DFT results

Crystal & Symmetry & Case & Theory & Result \\
\hline
orthorhombic ZrRhCuSi2 & F222 & - & PBEsol & N(E) within ~0.4 eV of E_F 0.480 states/eV per atom \\
monoclinic WMoS2Te2 & P2_1/m & - & SCAN & N(E) within ~0.4 eV of E_F 0.287 states/eV per atom \\
tetragonal TaCo3 & I4/mmm & Mo substitutional on Ta (MoTa), x_Mo = 12.5% & PBEsol & N(E) within ~0.4 eV of E_F 1.212 states/eV per atom; spin polarization near the Fermi level -24.82 %; net μ_spin per cell 15.26 μB; largest local spin magnetic moment μ_spin 0.913 μB \\
Co3NiCu10 & C2 & - & r²SCAN & N(E) within ~0.4 eV of E_F 0.524 states/eV per atom; spin polarization near the Fermi level -38.26 %; largest local spin magnetic moment μ_spin 1.903 μB; enthalpy of mixing ΔH_mix from the Immm end members Co2Cu5 and Ni2Cu5 -5.435 meV/atom \\